{"compound": "Ac₄SbS₃", "space_group": "No. 139", "method": "r2SCAN, for the best-conducting or the mean polarisation", "energy of the lowest plasmon for the best-conducting or the mean polarisation [eV]": 1.95}
{"compound": "AgCuB₂S₄", "space_group": "No. 82", "method": "HSE06", "calculated least direct gap [eV]": 3.04, "calculated band gap with spin-orbit coupling [eV]": 2.90}
{"compound": "samarium thorium phosphide Sm₃ThP₄", "space_group": "No. 65", "method": "r²SCAN", "volume [Å³ per atom]": 24.7}
{"compound": "tantalum niobium oxide TaNb₈O", "space_group": "No. 71", "method": "r²SCAN", "formation energy [eV per atom]": -0.43}
{"compound": "Cu-Be compound CuBe₂", "space_group": "No. 227", "method": "r²SCAN", "net magnetic moment [μB per atom]": 0.00}
{"compound": "ScTi₄Ni₄CuGe₅", "space_group": "No. 44", "system": "temperature: 300", "method": "r²SCAN", "lattice thermal conductivity in its best direction at 300 K by the Boltzmann equation in r2SCAN [W/(m K)]": 17.15, "mean lattice thermal conductivity with one isotope of each element at 300 K by the Boltzmann equation in r2SCAN [W/(m K)]": 16.20, "share of the heat-carrying phonons' scattering that is by four-phonon collisions at 300 K by the Boltzmann equation in r2SCAN [%]": 3.5, "free path beyond which half of the heat is carried at 300 K by the Boltzmann equation in r2SCAN [nm]": 47.9, "lattice thermal conductivity along a at 300 K by the Boltzmann equation in r2SCAN [W/(m K)]": 16.89, "lattice thermal conductivity along b at 300 K by the Boltzmann equation in r2SCAN [W/(m K)]": 17.15}
{"compound": "Nb2NiSe6", "space_group": "C2/m", "method": "r2SCAN+rVV10", "density [g/cm³]": 6.18, "cohesive energy [eV/atom]": 4.56, "states at Fermi level [per eV per atom]": 0.512}
{"compound": "1T-platinum ditelluride", "method": "r2SCAN+D4", "highest plasma frequency of any direction [eV]": 4.03, "resistivity times mean free path [10⁻¹⁶ Ω m²]": 20.6, "resistivity times mean free path, along the best axis [10⁻¹⁶ Ω m²]": 20.1, "resistivity times mean free path, along the worst axis [10⁻¹⁶ Ω m²]": 20.8, "mean plasma frequency within the layers [eV]": 4.03}
{"compound": "barium scandium niobium oxide Ba₄ScNb₃O₁₂", "space_group": "No. 229", "method": "r²SCAN", "shear modulus [GPa]": 95, "Young's modulus [GPa]": 239}
{"compound": "FeSeS", "space_group": "No. 61", "method": "r2SCAN+rVV10", "net magnetic moment [μB per atom]": 0.00}
{"compound": "cubic yttrium oxyfluoride", "space_group": "No. 216", "method": "r²SCAN", "net magnetic moment [μB per atom]": 0.00}
{"compound": "ordered Sn₀.₅Ge₀.₅S", "space_group": "No. 31", "method": "the Wannier-Mott model (on r2SCAN's masses and permittivity)", "remark": "by the Wannier-Mott model", "calculated binding energy of the exciton that the optical gap counts [eV]": 0.02}
{"compound": "Cu2Se", "space_group": "P21/c", "method": "HSE06", "calculated band gap [eV]": 0.73, "observed": "Cu2Se (phase not stated): band gap = 1.2 eV (298 K, direct)"}
{"compound": "thallium cadmium oxide Tl₂Cd₂O₃", "space_group": "No. 14", "system": "(102̄) surface plane", "method": "r²SCAN", "remark": "perhaps lowered by a distortion", "surface energy [J/m²]": 0.23}
{"compound": "Sc₇O₂N₅", "space_group": "No. 166", "method": "r2SCAN, from the optical spectrum", "plasma energy of the free electrons [eV]": 4.20}
{"compound": "MgSn₆Ge₇Te₁₄", "space_group": "No. 146", "method": "r2SCAN+rVV10", "density [g/cm³]": 6.21, "energy above competing phases [meV/atom]": 37, "cohesive energy [eV/atom]": 3.27}